First-principles data

Q: What does r2SCAN+rVV10 give for a slab model of the monoclinic HfO2 (001) surface (P21/c, free-standing, 6 cation layers) (2×1 cell, bare, doped with 1 Al for Hf and 1 F for O per 53 Å² cell, dopants in the outermost cation layer) (remark: not checked against measurements; includes a lasting rearrangement of the host)?
A: The incorporation energy per incorporated Al, from α-Al2O3 plus HF, with m-HfO2 and H2O as by-products is -1.778 eV per Al and the dopant-induced shift in the vacuum-level step ΔE_vac (dopant side minus far side) is 0.60 eV.

Task: estimate the r2SCAN on r2SCAN+rVV10 geometries result for a free-standing (-111) film of 6 cation layers cut from monoclinic (P21/c) ZrO2 (2×1 cell, bare, doped with 2 Al for Zr and 1 O vacancy per 89 Å² cell, dopants in the middle layers) (remark: not checked against measurements).
Answer: dopant solution energy with corundum Al2O3 and monoclinic ZrO2 as reservoirs 1.579 eV per Al and abs. change in face-to-face E_vac offset (doped vs. undoped) 0.06 eV

Q: What does one-shot HSE06 on r2SCAN+rVV10 orbitals and geometries give for a free-standing slab model of the anatase (I41/amd) TiO2 (101) surface containing 6 cation layers (2×1 cell, bare, doped with 2 Al for Ti and 1 O vacancy per 39 Å² cell, dopants in the outermost cation layer) (remark: not checked against measurements)?
A: The solution energy (taking up corundum and giving off rutile TiO2) is 0.779 eV per Al.